Computed values

Calculations on an O atom (bonded to 1 In, 2 Ga and 1 Zn; 3.64 Å from the defect) at interstitial H (charge +1; as a hydroxyl; nearest metals Ga at 2.5 Å, In at 2.7 Å, In at 2.9 Å, Zn at 3.1 Å and Ga at 3.1 Å) in amorphous multicomponent oxide with In, Ga and Zn cations in a mole ratio of 2:3:1 with LAK on r2SCAN geometries (remark: such values missed their lab check; a learned potential made the glass; the sign means little, as η is near 1) yield a ¹⁷O quadrupole coupling C_Q (eQV_zz/h) of -1.35 MHz. With r2SCAN, we obtain for an O atom (neighbours Ga at 1.79 Å (which has 4 O), Ga at 1.89 Å (3 O), Ga at 2.00 Å (5 O); 2.77 Å from the defect) at an O vacancy with one H 3.0 Å away (charge +1; as H on metal; the missing O was bonded to 2 In and 2 Ga; the metals nearest to the vacant site are In at 2.2 Å, Ga at 2.4 Å, Ga at 2.4 Å, In at 2.8 Å and Ga at 3.4 Å) in a-InGaO (In:Ga = 1:1) (remark: such values missed their lab check; a learned potential made the glass) a ¹⁷O quadrupole coupling C_Q (eQV_zz/h) of 6.05 MHz and an EFG asymmetry parameter η of 0.63. With HSE06 on r2SCAN geometries, we obtain for an O atom (bonded to 4 Ga; 3.43 Å from the defect) at interstitial H (charge +1; as a hydroxyl; nearest metals Ga at 2.3 Å, Ga at 2.8 Å, Ga at 2.9 Å, Zn at 2.9 Å and Ga at 3.1 Å) in amorphous Ga-Zn oxide (Ga:Zn = 5:1) (remark: such values missed their lab check; a learned potential made the glass) a ¹⁷O quadrupole coupling C_Q (eQV_zz/h) of 3.82 MHz. With r2SCAN, we obtain for an O atom (bonded to 3 Ga; 3.12 Å from the defect) at an O vacancy holding one H (charge +1; as H on metal; the missing O was bonded to 3 Ga; nearest metals Ga at 1.5 Å, Ga at 1.9 Å, Ga at 3.4 Å, Ga at 3.6 Å and Ga at 3.6 Å) in a-InGaO (In:Ga = 1:5) (remark: such values missed their lab check; a learned potential made the glass; includes a lasting rearrangement of the glass) a ¹⁷O quadrupole coupling C_Q (eQV_zz/h) of 7.14 MHz and an EFG asymmetry parameter η of 0.29. Calculations on an O atom (bonded to 2 Ga and 1 Zn; to 2 Ga and 2 Zn without the defect; 3.04 Å from the defect) at an O vacancy (charge +2; the missing O was bonded to 2 Ga and 1 Zn; nearest metals Zn at 2.5 Å, Ga at 2.9 Å, Ga at 2.9 Å, Zn at 2.9 Å and Ga at 3.1 Å) in a-GaZnO (Ga:Zn = 1:1) with HSE06 on r2SCAN geometries (remark: such values missed their lab check; a learned potential made the glass; includes a lasting rearrangement of the glass) yield a ¹⁷O quadrupole coupling C_Q (eQV_zz/h) of 5.58 MHz. With r2SCAN with semicore states, we obtain for an O atom (bonded to 3 In and 1 Zn at 2.07 to 2.30 Å) in amorphous In-Zn oxide (In:Zn = 1:1) (defect-free, quenched sample 5) (remark: such values missed their lab check; a learned potential made the glass) a ¹⁷O quadrupole coupling C_Q (eQV_zz/h) of 3.51 MHz. With LAK on r2SCAN geometries, we obtain for an O atom (bonded to 4 In; 3.32 Å from the defect) at interstitial H (charge +1; as a hydroxyl; nearest metals Zn at 2.4 Å, In at 2.6 Å, Zn at 2.8 Å, In at 2.9 Å and In at 2.9 Å) in a-InZnO (In:Zn = 2:1) (remark: such values missed their lab check; a learned potential made the glass) a ¹⁷O quadrupole coupling C_Q (eQV_zz/h) of 2.14 MHz. With HSE06 on r2SCAN geometries, we obtain for an O atom (bonded to 4 In; 3.17 Å from the defect) at an O vacancy with one H 4.0 Å away (charge -1; as H on metal; the missing O was bonded to 4 In; the metals nearest to the vacant site are In at 1.7 Å, In at 1.9 Å, In at 2.0 Å, Zn at 3.7 Å and Ga at 3.8 Å) in amorphous multicomponent oxide with In, Ga and Zn cations in a mole ratio of 4:1:1 (remark: such values missed their lab check; a learned potential made the glass; metals trap two of the electrons, and in HSE06 such forms are almost never as stable as charge +1) a ¹⁷O quadrupole coupling C_Q (eQV_zz/h) of -2.34 MHz.